## Sb₃Ga₃Se₆TeS₂, 2D form
CHGNet 0.3.0 (machine-learned potential) results
remark: doubtful: the cell and its end members may not have kept one structure
alloy formation energy referenced to the corresponding SbGaSe₂Te and SbGaSe₂S sheets: -1.493 meV/atom